| formula | case | method | remark | shortest Rh-Rh bond length at the adsorbate/surface interface [Å] | longest rhodium-carbon bond length in the adsorbate [Å] | longest carbon-hydrogen bond length in the adsorbate [Å] | longest carbon-carbon bond length in the adsorbate [Å] |
|---|---|---|---|---|---|---|---|
| Rh(CH₂CHCH₂) on O/Rh(111) at an O precoverage of 11.9 atoms/nm² | slab area 1.01 × 10⁻¹⁴ cm² per cell | rev-vdW-DF2 | the layer rearranges into a higher form than its reference, and a lower one may exist | 2.49 | 2.18 | 1.10 | 1.43 |